{"compound": "rutile-type ZrO2", "method": "SCAN+rVV10", "hole eff. mass (directional harmonic avg.) [m_e]": 1.929}
{"compound": "GaBiAl2O6", "space_group": "R3, No. 146", "system": "1/1 superlattice", "method": "MACE-MPA-0 (machine-learned potential)", "volume per atom [Å³ per atom]": 10.5}